First-principles data

crystal, symmetry, system, theory, remark, surface energy γ [J/m2]
Ca2AlSi(010) slab, No. 38, 19.9 Å film, DFT-r2SCAN, -, 0.97
Mg5In6Al, Immm, "(001) surface, 20.4 Å film", r²SCAN+rVV10, -, 0.76
LaAuS2(001) slab, No. 51, 11.5 Å film, DFT-r2SCAN, -, 0.32
Rb2SiF6(110) slab, No. 225, 8.9 Å film, optB88-vdW, doubtful: it includes the strain energy of another functional's geometry, 0.37
WV2O6, P42/mnm, "(001) surface, 12.9 Å film", DFT-r2SCAN, doubtful: it includes the strain energy of another functional's geometry, 1.52
Ti2AgCu3(11-20) slab, No. 156, 6.7 Å film, EAM (force field), -, 1.54
ordered Zr0.8Ti0.2N(110) slab, No. 87, 10.0 Å film, DFT-HSE06, doubtful: it includes the strain energy of another functional's geometry, 2.29
InGa2As2Sb(010) slab, No. 8, 4.2 Å film, r²SCAN+D4, -, 0.57
AgAuPdSn(11-20) slab, No. 156, 9.2 Å film, DFT-HSE06, doubtful: it includes the strain energy of another functional's geometry, 0.66
Ir4Pt5(110) slab, No. 139, 11.7 Å film, DFT-PBEsol, -, 3.06
CaSn2S3(110) slab, No. 139, 8.6 Å film, optPBE-vdW, doubtful: it includes the strain energy of another functional's geometry, 0.44
CoAuSn4(101) slab, No. 123, 14.8 Å film, r²SCAN+rVV10, -, 0.70
SrTaIr2Al(100) slab, No. 119, 4.2 Å film, PET-OMat-S (machine-learned potential), -, 1.35
Sc5Pd4Zn(110) slab, No. 123, 4.6 Å film, PET-OMat-S (machine-learned potential), -, 1.12
ordered In0.8Ga0.2P0.4As0.6(100) slab, No. 5, 18.7 Å film, MS-PBEl, doubtful: it includes the strain energy of another functional's geometry, 0.76
RbBi2Br7(110) slab, No. 2, 12.7 Å film, vdW-DF3-opt1, doubtful: it includes the strain energy of another functional's geometry, 0.30